## tetragonal RbGaF₄ (I4̄m2, tetragonal), constrained to the CsGaF₄ lattice
GGA-PBE results
c11: -12.26 GPa
c12: 36.33 GPa
c13: 0.24 GPa
c33: 8.89 GPa
c44: -2.98 GPa